Computed values

Ir$_2$PdMgO$_6$ (Cmmm, No. 65) was studied in r²SCAN, where its Pd–O nearest-neighbor distance equals 1.96 angstrom, its Ir–O nearest-neighbor distance equals 2.00 angstrom and its Mg–O nearest-neighbor distance equals 2.19 angstrom.
Within r²SCAN, Sn$_3$GaPt$_4$La$_2$ (P-4m2, No. 115) is found to have a Pt–Sn nearest-neighbor distance of 2.61 angstrom, a Pt–Ga nearest-neighbor distance of 2.62 angstrom and a La–Ga nearest-neighbor distance of 3.46 angstrom.
SnAgBaTe$_3$ (P2$_1$/m, No. 11) was studied in r²SCAN+rVV10, where its Ag–Te nearest-neighbor distance equals 2.85 angstrom, its Sn–Te nearest-neighbor distance equals 2.99 angstrom and its Ba–Te nearest-neighbor distance equals 3.50 angstrom.
LaBa$_2$TlO$_5$ (Cmc2$_1$, No. 36) was studied in r²SCAN, where its Tl–O nearest-neighbor distance equals 2.14 angstrom, its La–O nearest-neighbor distance equals 2.35 angstrom and its Ba–O nearest-neighbor distance equals 2.67 angstrom.
V$_3$MgI$_8$ (C2/m, No. 12) was studied in r²SCAN+U+rVV10, where its V–I nearest-neighbor distance equals 2.87 angstrom and its Mg–I nearest-neighbor distance equals 2.90 angstrom.
Within r²SCAN, PdNiNa$_2$H$_6$ (Fm-3m, No. 225) is found to have a Ni–H nearest-neighbor distance of 1.64 angstrom, a Pd–H nearest-neighbor distance of 1.83 angstrom and a Na–H nearest-neighbor distance of 2.46 angstrom.
Within r²SCAN+rVV10, C$_{20}$H$_{20}$N$_{10}$NiO$_2$S$_4$ (P-1, No. 2) is found to have a Ni–S nearest-neighbor distance of 2.15 angstrom.
TlC3ON3 (C2/c) was studied in r²SCAN, where its C–N nearest-neighbor distance equals 1.16 angstrom, its O–N nearest-neighbor distance equals 1.26 angstrom and its Tl–O nearest-neighbor distance equals 2.74 angstrom.
TiNa$_2$S$_3$ (C2/m, No. 12) was studied in r²SCAN, where its Ti–S nearest-neighbor distance equals 2.44 angstrom and its Na–S nearest-neighbor distance equals 2.69 angstrom.
Zn$_2$Pd$_4$MgLa (R-3m, No. 166) was studied in r²SCAN, where its Mg–Pd nearest-neighbor distance equals 2.57 angstrom, its Pd–Zn nearest-neighbor distance equals 2.61 angstrom and its La–Pd nearest-neighbor distance equals 3.07 angstrom.
Within r²SCAN+U, Ce2MnO4 (Fd-3m, no. 227) is found to have a Mn–O nearest-neighbor distance of 2.18 angstrom and a Ce–O nearest-neighbor distance of 2.40 angstrom.
Within r²SCAN+rVV10, BiAg$_3$Se$_4$ (I-42m, No. 121) is found to have an Ag–Se nearest-neighbor distance of 2.59 angstrom and a Bi–Se nearest-neighbor distance of 2.70 angstrom.
Within r²SCAN, Al$_3$MoZr$_2$ (R-3m, No. 166) is found to have a nearest-neighbour spacing d(Al–Al) of 2.66 angstrom, a Mo–Al nearest-neighbor distance of 2.67 angstrom and a Zr–Al nearest-neighbor distance of 3.10 angstrom.
Within r²SCAN+rVV10, C$_{30}$H$_{36}$Br$_2$N$_2$O$_4$ (P-1, No. 2) is found to have a C–H nearest-neighbor distance of 1.08 angstrom, a C–O nearest-neighbor distance of 1.22 angstrom, a nearest-neighbour spacing d(C–C) of 1.38 angstrom, a C–N nearest-neighbor distance of 1.38 angstrom and a C–Br nearest-neighbor distance of 1.89 angstrom.
Within r²SCAN+rVV10, C$_{18}$H$_8$F$_2$S$_2$ (P2$_1$/c, No. 14) is found to have a C–H nearest-neighbor distance of 1.08 angstrom, a C–F nearest-neighbor distance of 1.35 angstrom, a nearest-neighbour spacing d(C–C) of 1.38 angstrom and a C–S nearest-neighbor distance of 1.74 angstrom.
Within r²SCAN, GaRh$_5$Ti$_2$B$_2$ (P4/mbm, No. 127) is found to have a Rh–B nearest-neighbor distance of 2.15 angstrom, a Rh–Ga nearest-neighbor distance of 2.56 angstrom and a Ti–B nearest-neighbor distance of 2.58 angstrom.